Computed values

Formula	Symmetry	System	Functional	Lowest optical phonon at the zone centre (negative if imaginary) [cm⁻¹]
LaPt$_3$Ga$_4$	P4/mmm	-	DFT-PBEsol	50.72
Au$_2$AsPS$_8$	C2	-	DFT-PBEsol	63.63
MgLi$_5$	P$\bar{6}$2m	constrained to the MgSn$_5$ lattice	hybrid DFT (HSE06)	103.4
La$_2$Y$_2$Pt$_2$O	I4/mmm	-	SevenNet-l3i5 (machine-learned potential)	-35.74
trigonal LiYAg2P2	No. 164	-	DFT-PBEsol	69.21
Mg$_2$AgAu$_4$	I4/mmm	-	PET-OMat-S (machine-learned potential)	35.84
As$_2$Sb$_2$S$_3$Te$_3$	R$\bar{3}$m	-	rVV10	-129.3
TiIrCoGe	I$\bar{4}$m2	+2% axial strain in the [001] direction	SG4	121.5